{"compound": "gamma′-TiCo3", "system": "-0.75% uniaxial strain along [111]", "method": "TASK", "remark": "doubtful", "magnetic moment [μB per atom]": 0.70}
{"compound": "HfTa2TiO8", "space_group": "P2/m", "system": "at 7.5 GPa", "method": "PBEsol", "magnetic moment [μB per atom]": 0.11}
{"compound": "KFeO3", "space_group": "Pm-3m", "system": "spins parallel", "method": "PBEsol", "magnetic moment [μB per atom]": 0.79}
{"compound": "MnRu2PdCo2", "space_group": "P4mm", "system": "on the lattice of MnFe2PdCo2", "method": "HSE06", "magnetic moment [μB per atom]": 2.01}